Calculated properties

a-SiO2 (4.1 OH/nm²), reaction O-H* + InCp → O-In* + CpH (InCp = (cyclopentadienyl)indium), surface cell area 1.45 nm², p = 10 Pa
functional: transition-state theory on rev-vdW-DF2//r2SCAN+rVV10
remark: this method missed its lab check on sticking probabilities; one patch of a glass that a learned potential made; the adsorbed and transition states count from slightly different forms of the surface; the slab has a lower form
Arrhenius activation energy of the reaction from the adsorbed state at 250 °C: 0.69 eV
log10 k_fwd (k_fwd in s⁻¹, adsorbed reactant) at 250 °C: 6.3

a-Si3N4 with 4.3 NH2/nm² and 4.3 NH/nm², reaction N-H* + Zr(NMe2)4 → N-Zr(NMe2)3* + HNMe2 (Zr(NMe2)4 = tetrakis(dimethylamido)zirconium), surface cell area 1.16 nm², p = 10 Pa
functional: transition-state theory on r2SCAN+rVV10
remark: this method missed its lab check on sticking probabilities; crowded by its periodic images; its edge-sharing tetrahedra may be unusually reactive; one patch of a glass that a learned potential made; the slab has a lower form
Arrhenius activation energy of the reaction from the adsorbed state at 250 °C: 0.20 eV
log10 of the pre-exponential factor for the reaction from the adsorbed state in s⁻¹ at 250 °C: 10.5
log10 k_fwd (k_fwd in s⁻¹, adsorbed reactant) at 250 °C: 8.6
log10 of the reactive sticking coefficient at 250 °C: -1.6